Relaxed structures from a DFT study of these cases:
- an N vacancy with added H near the interface of h-BN on monolayer MoS2
- an N vacancy near the interface of h-BN on monolayer MoS2

They can include metastable forms and reference structures, such as a clean host or a free molecule. Learned potentials proposed many of the starting structures, and made any amorphous part.

A periodic cell (B126HMo26N125S52, charge +1, net moment 1 μB), relaxed in r2SCAN+rVV10:
330
Lattice="11.4384 0 0 0 19.8119 0 0 0 16.3476" pbc="T T T"
S 1.887 0.471 1.523
S 10.248 1.228 1.528
S 7.169 1.992 1.528
S 4.089 2.755 1.527
S 1.011 3.515 1.528
S 9.369 4.277 1.529
S 6.288 5.04 1.528
S 3.211 5.801 1.527
S 0.133 6.563 1.527
S 8.489 7.325 1.526
S 5.409 8.085 1.525
S 2.332 8.846 1.523
S 10.69 9.608 1.522
S 7.609 10.368 1.522
S 4.53 11.128 1.52
S 1.448 11.89 1.516
S 9.806 12.653 1.516
S 6.73 13.416 1.518
S 3.65 14.179 1.513
S 0.565 14.944 1.51
S 8.926 15.709 1.517
S 5.854 16.471 1.517
S 2.769 17.235 1.512
S 11.124 17.997 1.52
S 8.05 18.757 1.524
S 4.973 19.522 1.521
Mo 8.489 0.72 3.084
Mo 5.41 1.484 3.081
Mo 2.33 2.245 3.083
Mo 10.689 3.006 3.085
Mo 7.608 3.77 3.084
Mo 4.529 4.532 3.084
Mo 1.452 5.294 3.084
Mo 9.81 6.056 3.084
Mo 6.729 6.819 3.083
Mo 3.651 7.58 3.082
Mo 0.573 8.342 3.08
Mo 8.93 9.103 3.079
Mo 5.849 9.863 3.079
Mo 2.77 10.625 3.076
Mo 11.129 11.388 3.074
Mo 8.048 12.148 3.075
Mo 4.968 12.909 3.073
Mo 1.888 13.672 3.067
Mo 10.244 14.435 3.067
Mo 7.168 15.197 3.074
Mo 4.09 15.96 3.067
Mo 1.008 16.722 3.067
Mo 9.367 17.483 3.078
Mo 6.29 18.247 3.077
Mo 3.21 19.011 3.071
Mo 0.13 19.77 3.081
S 1.893 0.464 4.634
S 10.249 1.225 4.639
S 7.167 1.99 4.639
S 4.09 2.753 4.638
S 1.013 3.514 4.64
S 9.369 4.278 4.64
S 6.287 5.042 4.639
S 3.212 5.803 4.639
S 0.134 6.567 4.639
S 8.489 7.329 4.638
S 5.409 8.089 4.637
S 2.332 8.851 4.636
S 10.691 9.615 4.634
S 7.61 10.373 4.634
S 4.529 11.133 4.632
S 1.449 11.898 4.628
S 9.808 12.658 4.627
S 6.728 13.417 4.63
S 3.646 14.182 4.624
S 0.564 14.941 4.615
S 8.929 15.702 4.63
S 5.847 16.466 4.629
S 2.77 17.232 4.615
S 11.13 17.988 4.632
S 8.048 18.752 4.636
S 4.968 19.516 4.631
H 0.907 16.802 6.992
B 1.697 16.114 7.627
N 3.778 7.708 7.935
B 4.057 9.122 7.947
N 5.42 9.598 7.95
N 1.357 14.768 7.907
N 2.976 16.647 7.93
B 4.843 0.155 7.983
N 8.65 0.175 7.993
B 2.388 0.626 7.995
N 6.201 0.632 7.98
N 3.746 1.088 7.969
B 11.38 1.135 8.02
N 1.305 1.569 8.007
B 8.927 1.595 8.019
B 6.479 2.052 7.991
N 10.292 2.057 8.036
B 4.028 2.515 7.967
N 7.842 2.526 8.024
B 1.584 2.997 8.006
N 5.391 2.987 7.976
N 2.944 3.459 7.976
N 0.497 3.936 8.043
B 8.121 3.943 8.046
B 5.672 4.407 7.984
B 3.223 4.879 7.97
N 7.033 4.88 8.023
N 4.585 5.348 7.959
B 0.774 5.354 8.028
N 2.136 5.822 7.985
B 7.313 6.296 8.013
N 11.125 6.296 8.048
B 4.865 6.765 7.951
N 8.675 6.768 8.04
B 2.414 7.238 7.963
N 6.227 7.238 7.967
B 11.403 7.711 8.007
N 1.326 8.181 7.973
B 8.954 8.183 8.003
B 6.506 8.653 7.96
N 10.316 8.656 7.996
N 7.868 9.129 7.972
B 1.605 9.595 7.966
N 2.969 10.065 7.965
B 10.593 10.069 7.97
N 0.517 10.543 7.966
B 8.146 10.542 7.966
B 5.699 11.01 7.984
N 9.508 11.021 7.963
B 3.249 11.473 8.012
N 7.061 11.491 7.98
B 0.797 11.952 7.984
N 4.61 11.951 8.026
N 2.159 12.418 8.032
B 9.784 12.431 7.972
B 7.336 12.903 8.006
N 11.148 12.91 7.973
N 8.703 13.389 7.987
B 2.445 13.818 8.025
B 11.437 14.31 7.956
B 8.965 14.797 8.009
N 10.362 15.296 8.016
B 4.072 15.706 8.05
N 7.875 15.735 8.029
B 8.104 17.147 8.011
B 5.669 17.608 8.024
N 9.481 17.642 8.019
B 3.227 18.058 7.98
N 7.028 18.09 7.999
N 4.571 18.547 8.004
N 2.1 18.981 8.024
B 9.722 19.062 8.018
B 7.287 19.509 7.987
N 11.091 19.51 8.031
B 10.572 3.477 8.056
N 9.484 4.412 8.076
B 9.762 5.828 8.061
B 4.887 13.358 8.059
N 6.246 13.842 8.056
N 3.797 14.301 8.067
B 6.51 15.251 8.06
N 5.421 16.194 8.077
B 10.49 16.688 8.086
B 0.741 18.651 8.094
N 2.409 13.843 11.24
N 11.396 14.315 11.241
B 1.321 14.785 11.241
N 4.043 15.731 11.244
N 1.592 16.202 11.231
B 2.954 16.673 11.244
N 10.579 16.674 11.244
B 0.504 17.144 11.245
N 3.226 18.089 11.244
N 0.775 18.561 11.243
N 4.86 0.164 11.263
B 8.672 0.166 11.279
N 2.409 0.635 11.261
B 6.221 0.637 11.273
B 3.771 1.109 11.268
N 11.396 1.107 11.269
B 1.32 1.581 11.272
N 8.945 1.579 11.273
N 6.494 2.05 11.269
B 10.306 2.053 11.276
N 4.043 2.522 11.266
B 7.855 2.524 11.273
N 1.592 2.993 11.268
B 5.404 2.995 11.269
B 2.953 3.467 11.269
N 10.579 3.465 11.269
B 0.502 3.938 11.27
N 8.127 3.937 11.267
N 5.676 4.409 11.264
B 9.489 4.41 11.269
N 3.225 4.88 11.264
B 7.038 4.882 11.266
N 0.775 5.352 11.264
B 4.587 5.353 11.265
B 2.136 5.824 11.265
N 9.762 5.824 11.263
N 7.31 6.296 11.262
B 11.123 6.296 11.265
N 4.859 6.767 11.261
B 8.672 6.768 11.263
N 2.409 7.239 11.262
B 6.221 7.239 11.263
B 3.77 7.71 11.263
N 11.396 7.711 11.261
B 1.319 8.182 11.263
N 8.945 8.182 11.261
N 6.494 8.654 11.261
B 10.306 8.653 11.262
N 4.043 9.126 11.262
B 7.855 9.125 11.263
N 1.592 9.598 11.26
B 5.404 9.597 11.264
B 2.953 10.068 11.262
N 10.579 10.069 11.259
B 0.502 10.54 11.26
N 8.128 10.541 11.262
N 5.677 11.012 11.262
B 9.49 11.011 11.262
N 3.226 11.484 11.258
B 7.039 11.483 11.266
N 0.775 11.956 11.253
B 4.588 11.955 11.262
B 2.137 12.426 11.254
N 9.762 12.428 11.258
N 7.311 12.899 11.265
B 11.124 12.897 11.255
N 4.86 13.371 11.257
B 8.673 13.369 11.266
B 6.222 13.842 11.267
B 3.771 14.314 11.251
N 8.946 14.787 11.262
N 6.495 15.259 11.265
B 10.307 15.255 11.257
B 7.855 15.729 11.273
B 5.405 16.202 11.263
N 8.129 17.146 11.27
N 5.677 17.618 11.263
B 9.489 17.618 11.271
B 7.038 18.09 11.276
B 4.589 18.562 11.262
B 2.139 19.033 11.258
N 9.762 19.032 11.268
N 7.311 19.504 11.272
B 11.123 19.506 11.271
N 3.767 14.316 14.436
B 4.039 15.731 14.449
B 11.392 1.11 14.543
N 1.316 1.581 14.543
B 8.942 1.582 14.529
B 6.492 2.053 14.544
N 10.304 2.053 14.509
N 7.853 2.524 14.511
B 1.588 2.997 14.53
B 10.576 3.469 14.479
N 0.499 3.94 14.487
B 8.126 3.939 14.483
B 5.675 4.411 14.54
N 9.487 4.411 14.451
N 7.036 4.882 14.499
B 0.77 5.355 14.496
N 2.132 5.826 14.537
B 9.759 5.826 14.461
B 7.308 6.297 14.507
N 11.12 6.297 14.473
N 8.669 6.768 14.478
B 11.392 7.712 14.513
N 1.315 8.184 14.549
B 8.942 8.183 14.514
N 10.303 8.655 14.521
N 7.853 9.127 14.545
B 10.576 10.07 14.549
B 5.673 11.015 14.54
B 3.223 11.487 14.52
N 7.035 11.487 14.541
B 0.773 11.958 14.533
N 4.585 11.959 14.502
N 2.134 12.43 14.498
B 7.307 12.902 14.523
N 11.121 12.901 14.539
B 4.856 13.373 14.468
N 8.669 13.373 14.543
B 2.406 13.844 14.468
N 6.218 13.845 14.479
B 11.394 14.316 14.525
N 1.317 14.787 14.481
B 8.941 14.788 14.545
B 6.489 15.26 14.489
N 10.304 15.259 14.549
N 7.851 15.732 14.53
B 1.589 16.202 14.492
N 5.4 16.203 14.464
N 2.95 16.674 14.464
N 0.5 17.145 14.537
B 5.672 17.617 14.51
B 3.222 18.089 14.508
N 7.034 18.09 14.548
N 4.583 18.561 14.518
N 2.133 19.033 14.538
B 4.856 0.164 14.552
N 8.669 0.166 14.566
B 2.405 0.637 14.554
N 6.218 0.637 14.558
N 3.767 1.108 14.563
B 4.04 2.524 14.562
N 5.402 2.995 14.552
N 2.95 3.467 14.552
B 3.222 4.883 14.554
N 4.585 5.354 14.562
B 4.857 6.769 14.569
B 2.405 7.241 14.559
N 6.219 7.24 14.55
N 3.767 7.712 14.586
B 6.491 8.655 14.558
B 4.04 9.128 14.576
B 1.588 9.599 14.557
N 5.402 9.6 14.571
N 2.95 10.072 14.562
N 0.499 10.543 14.552
B 8.124 10.542 14.553
N 9.486 11.014 14.559
B 9.759 12.429 14.554
B 10.576 16.674 14.56
B 8.123 17.146 14.556
N 9.486 17.618 14.58
B 0.772 18.561 14.552
B 9.759 19.034 14.576
B 7.307 19.505 14.562
N 11.121 19.506 14.568

A periodic cell (B126HMo26N125S52, charge +1, net moment 1 μB), relaxed in r2SCAN+rVV10:
330
Lattice="11.4384 0 0 0 19.8119 0 0 0 16.3476" pbc="T T T"
S 4.176 0.588 1.521
S 1.09 1.353 1.523
S 9.452 2.113 1.525
S 6.378 2.875 1.523
S 3.296 3.638 1.523
S 0.213 4.399 1.523
S 8.575 5.159 1.523
S 5.497 5.921 1.522
S 2.416 6.683 1.521
S 10.774 7.441 1.521
S 7.694 8.203 1.52
S 4.614 8.966 1.519
S 1.536 9.727 1.518
S 9.894 10.488 1.518
S 6.811 11.252 1.517
S 3.733 12.014 1.515
S 0.656 12.777 1.515
S 9.012 13.54 1.515
S 5.933 14.303 1.515
S 2.853 15.065 1.514
S 11.212 15.829 1.517
S 8.131 16.592 1.519
S 5.053 17.35 1.518
S 1.971 18.114 1.519
S 10.331 18.877 1.525
S 7.255 19.637 1.524
Mo 2.413 0.081 3.075
Mo 10.771 0.843 3.081
Mo 7.694 1.604 3.08
Mo 4.616 2.367 3.078
Mo 1.534 3.13 3.079
Mo 9.893 3.891 3.08
Mo 6.816 4.652 3.079
Mo 3.737 5.415 3.078
Mo 0.655 6.176 3.078
Mo 9.014 6.936 3.078
Mo 5.935 7.699 3.077
Mo 2.855 8.46 3.076
Mo 11.214 9.221 3.075
Mo 8.133 9.983 3.074
Mo 5.053 10.746 3.073
Mo 1.975 11.507 3.072
Mo 10.334 12.269 3.072
Mo 7.252 13.032 3.072
Mo 4.174 13.792 3.069
Mo 1.093 14.555 3.07
Mo 9.45 15.318 3.07
Mo 6.371 16.079 3.074
Mo 3.293 16.842 3.072
Mo 0.213 17.605 3.077
Mo 8.572 18.366 3.079
Mo 5.493 19.127 3.077
S 4.175 0.587 4.632
S 1.094 1.352 4.634
S 9.452 2.114 4.636
S 6.376 2.875 4.635
S 3.297 3.639 4.634
S 0.215 4.401 4.635
S 8.575 5.161 4.635
S 5.497 5.924 4.634
S 2.416 6.685 4.633
S 10.774 7.444 4.633
S 7.694 8.206 4.632
S 4.614 8.97 4.631
S 1.536 9.73 4.63
S 9.894 10.491 4.63
S 6.811 11.254 4.629
S 3.733 12.017 4.627
S 0.656 12.777 4.626
S 9.012 13.54 4.627
S 5.93 14.301 4.627
S 2.854 15.061 4.619
S 11.206 15.822 4.623
S 8.132 16.585 4.63
S 5.053 17.346 4.63
S 1.976 18.115 4.628
S 10.331 18.874 4.636
S 7.253 19.635 4.634
H 1.106 16.562 6.99
B 1.929 15.845 7.549
N 1.592 14.494 7.819
N 3.219 16.377 7.819
B 8.364 3.665 7.945
N 9.728 4.133 7.935
N 7.275 4.602 7.947
B 10.007 5.551 7.94
B 7.556 6.02 7.948
N 11.37 6.019 7.949
N 8.919 6.493 7.947
B 2.685 13.543 7.913
N 4.04 14.025 7.91
B 4.316 15.432 7.912
N 6.444 0.355 8.014
B 0.187 0.855 8.039
B 9.171 1.316 7.975
B 6.721 1.774 8.001
N 10.537 1.777 7.988
N 8.084 2.247 7.963
B 1.829 2.716 8.046
N 5.632 2.709 8.021
B 10.817 3.197 7.972
N 0.742 3.655 8
B 5.913 4.129 7.985
B 3.467 4.6 8.007
B 1.019 5.075 7.974
N 4.828 5.071 7.985
N 2.381 5.543 7.98
B 5.108 6.488 7.963
B 2.659 6.961 7.959
N 6.471 6.963 7.96
B 0.208 7.435 7.965
N 4.021 7.432 7.955
N 1.571 7.906 7.959
B 9.198 7.908 7.988
B 6.751 8.377 7.989
N 10.56 8.382 7.995
B 4.301 8.846 7.965
N 8.113 8.854 8.019
B 1.848 9.319 7.972
N 5.664 9.321 7.99
N 3.212 9.789 7.965
B 10.837 9.795 8.026
N 0.76 10.268 8.004
B 5.943 10.733 8.011
B 3.492 11.198 7.973
B 1.038 11.677 7.998
N 4.853 11.674 7.985
N 2.401 12.143 7.972
N 11.39 12.635 8.027
B 5.131 13.081 7.971
N 6.49 13.564 8.012
B 0.239 14.035 7.965
B 6.754 14.973 8.003
N 8.12 15.457 8.025
N 5.665 15.917 7.971
B 8.348 16.87 8.002
B 5.913 17.333 7.977
N 9.725 17.364 8.034
B 3.468 17.783 7.964
N 7.272 17.813 7.979
N 4.814 18.271 8.005
B 9.967 18.784 8.028
B 7.531 19.232 7.987
B 5.085 19.69 8.04
N 8.894 19.709 7.984
B 2.633 0.348 8.086
N 3.99 0.811 8.077
N 1.55 1.289 8.075
B 4.271 2.237 8.056
N 3.188 3.18 8.053
B 8.39 10.266 8.054
N 9.752 10.745 8.071
N 7.305 11.213 8.054
B 10.028 12.155 8.069
B 7.58 12.624 8.052
N 8.947 13.11 8.074
B 9.209 14.518 8.057
N 10.604 15.018 8.062
B 10.734 16.411 8.118
B 0.985 18.371 8.141
N 2.345 18.702 8.083
N 11.336 19.23 8.064
N 2.652 13.569 11.239
N 0.201 14.041 11.248
B 4.014 14.039 11.247
B 1.563 14.511 11.244
N 4.286 15.456 11.242
N 1.835 15.928 11.234
B 3.197 16.399 11.245
N 10.822 16.399 11.25
N 3.469 17.814 11.249
N 1.018 18.287 11.249
N 2.652 0.361 11.263
B 6.464 0.363 11.269
N 0.2 0.833 11.268
B 4.014 0.835 11.267
B 1.562 1.306 11.272
N 9.187 1.305 11.268
N 6.737 1.776 11.264
B 10.549 1.778 11.272
N 4.286 2.248 11.262
B 8.098 2.25 11.268
N 1.834 2.719 11.264
B 5.647 2.721 11.264
B 3.196 3.193 11.264
N 10.821 3.191 11.264
B 0.745 3.664 11.265
N 8.37 3.663 11.261
N 5.92 4.135 11.259
B 9.732 4.136 11.264
N 3.468 4.606 11.258
B 7.281 4.607 11.261
N 1.017 5.078 11.259
B 4.83 5.079 11.259
N 10.005 5.549 11.258
B 2.379 5.55 11.259
N 7.553 6.021 11.258
B 11.366 6.021 11.259
N 5.102 6.493 11.257
B 8.915 6.493 11.259
N 2.651 6.965 11.256
B 6.464 6.965 11.258
N 0.2 7.436 11.257
B 4.013 7.436 11.258
B 1.562 7.907 11.258
N 9.188 7.908 11.257
N 6.736 8.38 11.257
B 10.549 8.379 11.259
N 4.285 8.851 11.256
B 8.098 8.851 11.259
N 1.835 9.323 11.255
B 5.647 9.322 11.258
B 3.196 9.794 11.257
N 10.822 9.795 11.257
B 0.745 10.265 11.258
N 8.371 10.266 11.259
N 5.919 10.738 11.256
B 9.732 10.737 11.261
N 3.469 11.21 11.252
B 7.281 11.209 11.261
N 1.018 11.682 11.252
B 4.83 11.681 11.256
B 2.38 12.152 11.251
N 10.005 12.154 11.259
N 7.554 12.626 11.261
B 11.367 12.623 11.258
N 5.103 13.097 11.251
B 8.915 13.095 11.267
B 6.465 13.568 11.262
N 9.188 14.513 11.264
N 6.737 14.984 11.261
B 10.55 14.981 11.263
B 8.098 15.455 11.272
B 5.648 15.927 11.259
B 0.747 16.87 11.251
N 8.371 16.871 11.269
N 5.92 17.343 11.26
B 9.731 17.344 11.273
B 7.281 17.815 11.272
B 4.832 18.287 11.262
B 2.382 18.759 11.263
N 10.005 18.758 11.268
N 7.554 19.23 11.268
B 11.366 19.232 11.273
N 5.103 19.701 11.262
B 8.914 19.704 11.275
N 9.732 10.739 14.447
B 2.652 0.361 14.464
N 6.463 0.361 14.514
B 0.201 0.833 14.51
N 4.013 0.833 14.45
N 1.562 1.304 14.464
B 6.735 1.776 14.524
N 10.55 1.775 14.54
B 4.285 2.248 14.465
B 1.835 2.719 14.477
N 5.646 2.719 14.496
N 3.195 3.19 14.463
B 10.822 3.191 14.547
N 0.745 3.661 14.516
B 5.918 4.134 14.531
B 3.468 4.605 14.506
B 1.017 5.077 14.537
N 4.829 5.077 14.527
N 2.379 5.548 14.53
B 5.102 6.492 14.549
B 0.2 7.437 14.546
B 9.188 7.909 14.525
B 6.738 8.38 14.524
N 10.549 8.381 14.515
B 4.286 8.851 14.549
N 8.099 8.852 14.493
B 1.834 9.324 14.541
N 5.648 9.323 14.523
B 10.821 9.796 14.487
N 0.744 10.267 14.507
B 8.371 10.266 14.461
B 5.921 10.738 14.503
B 3.469 11.209 14.546
N 7.282 11.209 14.46
B 1.016 11.681 14.514
N 4.831 11.681 14.53
N 2.378 12.153 14.547
B 10.004 12.152 14.459
B 7.554 12.624 14.472
N 11.365 12.625 14.487
B 5.103 13.095 14.537
N 8.915 13.096 14.457
N 6.465 13.567 14.509
B 0.199 14.039 14.522
B 9.187 14.51 14.502
B 6.736 14.982 14.534
N 10.548 14.983 14.52
N 8.098 15.454 14.528
B 10.821 16.398 14.546
N 0.745 16.871 14.545
B 5.919 17.343 14.545
B 3.468 17.815 14.521
B 1.018 18.286 14.523
N 4.83 18.287 14.514
N 2.379 18.758 14.49
B 7.552 19.23 14.548
N 11.367 19.229 14.525
B 5.102 19.702 14.491
B 9.188 1.304 14.557
N 8.097 2.247 14.559
B 8.37 3.663 14.573
N 9.733 4.134 14.581
N 7.28 4.606 14.569
B 10.005 5.55 14.573
B 7.553 6.022 14.566
N 11.367 6.021 14.561
N 8.915 6.494 14.567
B 2.651 6.964 14.551
N 6.464 6.965 14.553
N 4.013 7.436 14.556
N 1.562 7.908 14.551
N 3.196 9.795 14.551
B 2.651 13.568 14.561
N 4.013 14.039 14.569
N 1.561 14.512 14.557
B 4.285 15.455 14.565
B 1.834 15.927 14.557
N 5.647 15.927 14.556
N 3.196 16.399 14.557
B 8.37 16.869 14.553
N 9.732 17.342 14.556
N 7.28 17.814 14.553
B 10.005 18.757 14.554
N 8.915 19.701 14.559

A periodic cell (B126HMo26N125S52, charge +1, net moment 1 μB), relaxed in r2SCAN+rVV10:
330
Lattice="11.4384 0 0 0 19.8119 0 0 0 16.3476" pbc="T T T"
S 1.781 0.49 1.525
S 10.142 1.248 1.531
S 7.064 2.012 1.53
S 3.984 2.774 1.529
S 0.905 3.534 1.531
S 9.263 4.296 1.531
S 6.182 5.06 1.53
S 3.106 5.821 1.529
S 0.027 6.583 1.529
S 8.383 7.345 1.528
S 5.304 8.104 1.527
S 2.227 8.866 1.526
S 10.584 9.628 1.525
S 7.503 10.387 1.524
S 4.424 11.148 1.522
S 1.343 11.911 1.519
S 9.701 12.673 1.519
S 6.624 13.436 1.521
S 3.543 14.198 1.516
S 0.46 14.963 1.514
S 8.822 15.728 1.521
S 5.748 16.49 1.519
S 2.663 17.254 1.514
S 11.019 18.016 1.524
S 7.946 18.777 1.527
S 4.868 19.541 1.522
Mo 8.383 0.74 3.086
Mo 5.304 1.503 3.083
Mo 2.225 2.264 3.085
Mo 10.583 3.026 3.088
Mo 7.503 3.79 3.087
Mo 4.424 4.552 3.086
Mo 1.347 5.313 3.086
Mo 9.704 6.076 3.086
Mo 6.623 6.838 3.085
Mo 3.546 7.599 3.084
Mo 0.467 8.361 3.083
Mo 8.824 9.123 3.082
Mo 5.744 9.882 3.081
Mo 2.665 10.645 3.079
Mo 11.023 11.407 3.077
Mo 7.942 12.167 3.078
Mo 4.863 12.929 3.076
Mo 1.782 13.692 3.07
Mo 10.139 14.454 3.071
Mo 7.063 15.216 3.077
Mo 3.984 15.979 3.069
Mo 0.902 16.742 3.071
Mo 9.263 17.503 3.081
Mo 6.184 18.266 3.079
Mo 3.105 19.031 3.072
Mo 0.025 19.789 3.084
S 1.788 0.483 4.636
S 10.143 1.245 4.642
S 7.061 2.01 4.641
S 3.985 2.772 4.64
S 0.907 3.533 4.642
S 9.262 4.298 4.642
S 6.182 5.061 4.642
S 3.107 5.822 4.641
S 0.028 6.586 4.641
S 8.383 7.348 4.64
S 5.304 8.108 4.64
S 2.227 8.871 4.638
S 10.585 9.634 4.636
S 7.504 10.392 4.636
S 4.423 11.153 4.635
S 1.343 11.918 4.631
S 9.703 12.677 4.63
S 6.623 13.436 4.632
S 3.54 14.202 4.627
S 0.458 14.96 4.619
S 8.823 15.721 4.633
S 5.742 16.486 4.631
S 2.666 17.252 4.617
S 11.025 18.007 4.636
S 7.943 18.772 4.638
S 4.863 19.536 4.633
H 0.936 16.799 6.992
B 1.731 16.106 7.617
B 4.899 6.756 7.95
N 3.811 7.699 7.942
N 5.454 9.589 7.95
B 0.032 14.302 7.95
N 1.391 14.759 7.892
N 3.011 16.638 7.921
B 4.877 0.146 7.987
N 8.684 0.166 8
B 2.422 0.618 8.002
N 6.235 0.623 7.982
N 3.78 1.079 7.975
B 11.414 1.126 8.028
N 1.339 1.56 8.018
B 8.961 1.586 8.019
B 6.513 2.042 7.986
N 10.327 2.048 8.04
B 4.062 2.507 7.971
N 7.876 2.517 8.017
B 1.618 2.988 8.02
N 5.424 2.978 7.971
N 2.978 3.45 7.988
B 8.155 3.934 8.037
B 5.705 4.398 7.977
B 3.257 4.871 7.981
N 7.068 4.871 8.01
B 0.808 5.346 8.044
N 4.619 5.34 7.959
N 2.17 5.813 8.003
B 7.348 6.287 8.001
N 8.709 6.76 8.032
B 2.448 7.229 7.976
N 6.261 7.229 7.957
B 11.437 7.702 8.017
N 1.36 8.173 7.987
B 8.988 8.174 8
B 6.54 8.644 7.955
N 10.35 8.647 8
B 4.091 9.113 7.95
N 7.902 9.12 7.968
B 1.639 9.586 7.972
N 3.003 10.056 7.969
B 10.627 10.06 7.973
N 0.551 10.534 7.968
B 8.18 10.534 7.97
B 5.733 11.001 7.988
N 9.542 11.012 7.966
B 3.283 11.465 8.01
N 7.095 11.483 7.988
B 0.83 11.943 7.979
N 4.644 11.942 8.028
N 2.193 12.409 8.023
B 9.818 12.423 7.976
B 7.37 12.894 8.019
N 11.181 12.902 7.968
N 8.737 13.38 8
B 2.479 13.809 8.013
B 8.998 14.788 8.022
N 10.396 15.287 8.02
B 4.106 15.697 8.047
N 7.909 15.727 8.048
B 8.137 17.139 8.028
B 5.703 17.599 8.034
N 9.514 17.634 8.033
B 3.261 18.049 7.979
N 7.061 18.081 8.014
N 4.605 18.538 8.009
N 2.134 18.972 8.027
B 9.756 19.053 8.027
B 7.321 19.5 7.995
N 11.125 19.501 8.036
B 10.606 3.468 8.062
N 0.531 3.927 8.058
N 9.518 4.403 8.074
B 9.797 5.819 8.062
N 11.159 6.287 8.059
B 4.921 13.349 8.062
N 6.28 13.833 8.069
N 3.831 14.292 8.062
B 6.544 15.242 8.075
N 5.454 16.185 8.087
B 10.524 16.68 8.093
B 0.775 18.642 8.097
N 2.445 13.835 11.244
N 11.432 14.307 11.246
B 1.356 14.777 11.246
N 4.079 15.723 11.248
N 1.628 16.194 11.237
B 2.99 16.665 11.249
N 3.262 18.081 11.249
N 0.811 18.553 11.25
N 4.896 0.156 11.267
B 8.707 0.158 11.283
N 2.445 0.627 11.266
B 6.257 0.629 11.277
B 3.807 1.101 11.272
N 11.432 1.099 11.274
B 1.356 1.573 11.277
N 8.98 1.571 11.277
N 6.529 2.043 11.272
B 10.342 2.045 11.28
N 4.078 2.514 11.269
B 7.891 2.516 11.276
N 1.627 2.985 11.271
B 5.44 2.987 11.272
B 2.989 3.459 11.272
N 10.615 3.457 11.272
B 0.538 3.93 11.273
N 8.163 3.929 11.269
N 5.712 4.401 11.267
B 9.525 4.402 11.272
N 3.261 4.872 11.266
B 7.074 4.874 11.268
N 0.81 5.344 11.267
B 4.623 5.345 11.267
B 2.172 5.816 11.267
N 9.797 5.816 11.265
N 7.346 6.288 11.264
B 11.159 6.288 11.267
N 4.895 6.759 11.264
B 8.708 6.76 11.266
N 2.444 7.231 11.264
B 6.257 7.231 11.265
B 3.806 7.702 11.265
N 11.432 7.703 11.263
B 1.355 8.174 11.265
N 8.98 8.175 11.263
N 6.529 8.646 11.263
B 10.342 8.646 11.264
N 4.079 9.118 11.264
B 7.891 9.117 11.265
N 1.627 9.59 11.262
B 5.44 9.589 11.266
B 2.989 10.06 11.264
N 10.615 10.061 11.262
B 0.538 10.532 11.262
N 8.164 10.533 11.264
N 5.713 11.005 11.264
B 9.525 11.003 11.265
N 3.262 11.477 11.26
B 7.074 11.475 11.268
N 0.811 11.948 11.256
B 4.624 11.947 11.264
B 2.173 12.418 11.256
N 9.798 12.42 11.261
N 7.347 12.892 11.267
B 11.16 12.889 11.259
N 4.896 13.364 11.259
B 8.708 13.361 11.27
B 6.258 13.834 11.27
B 3.807 14.306 11.254
N 8.981 14.779 11.266
B 10.343 15.248 11.263
N 6.531 15.251 11.269
B 7.891 15.721 11.277
B 5.441 16.194 11.267
N 10.615 16.666 11.25
B 0.54 17.136 11.252
N 8.164 17.138 11.275
N 5.713 17.61 11.267
B 9.524 17.61 11.277
B 7.074 18.082 11.28
B 4.625 18.554 11.267
B 2.175 19.026 11.264
N 9.798 19.024 11.274
N 7.347 19.496 11.276
B 11.159 19.498 11.277
N 3.805 14.309 14.444
B 11.43 1.102 14.545
N 1.353 1.573 14.541
B 8.979 1.574 14.536
N 10.341 2.045 14.512
N 7.89 2.516 14.524
B 1.625 2.989 14.522
N 2.986 3.46 14.545
B 10.613 3.461 14.479
N 0.536 3.932 14.478
B 8.163 3.932 14.498
N 9.524 4.403 14.458
B 3.259 4.875 14.547
N 7.074 4.874 14.518
B 0.808 5.347 14.485
N 2.169 5.818 14.524
B 9.796 5.818 14.466
B 7.346 6.289 14.524
N 11.157 6.289 14.466
N 8.707 6.76 14.49
B 11.429 7.704 14.507
N 1.352 8.176 14.539
B 8.979 8.175 14.522
N 10.34 8.647 14.521
B 5.711 11.008 14.541
B 3.26 11.479 14.527
N 7.072 11.479 14.538
B 0.81 11.95 14.543
N 4.622 11.951 14.504
N 2.171 12.422 14.511
B 7.344 12.894 14.516
N 11.158 12.894 14.55
B 4.894 13.365 14.468
N 8.706 13.366 14.537
B 2.444 13.836 14.483
N 6.255 13.838 14.469
B 11.431 14.308 14.539
N 1.354 14.78 14.501
B 8.978 14.78 14.539
B 6.527 15.252 14.479
B 4.076 15.723 14.454
N 7.888 15.724 14.517
B 1.626 16.194 14.51
N 5.438 16.195 14.458
N 2.987 16.666 14.477
B 8.16 17.138 14.548
B 5.71 17.609 14.505
B 3.259 18.081 14.516
N 7.071 18.082 14.539
N 4.62 18.553 14.519
N 2.17 19.025 14.548
B 4.893 0.157 14.554
N 8.706 0.158 14.568
B 2.442 0.629 14.556
N 6.255 0.629 14.562
N 3.804 1.1 14.564
B 6.529 2.045 14.554
B 4.076 2.517 14.564
N 5.439 2.987 14.562
B 5.712 4.403 14.552
N 4.621 5.346 14.567
B 4.894 6.761 14.575
B 2.442 7.233 14.55
N 6.256 7.232 14.565
N 3.804 7.705 14.584
B 6.528 8.648 14.568
B 4.077 9.12 14.578
N 7.89 9.119 14.553
B 1.625 9.591 14.556
N 5.439 9.592 14.576
N 2.987 10.064 14.563
B 10.613 10.062 14.55
N 0.536 10.535 14.555
B 8.161 10.535 14.555
N 9.523 11.007 14.56
B 9.796 12.422 14.555
N 10.34 15.252 14.554
B 10.613 16.666 14.567
N 0.537 17.138 14.553
N 9.523 17.61 14.579
B 0.809 18.554 14.563
B 9.796 19.026 14.579
B 7.344 19.497 14.561
N 11.158 19.498 14.575
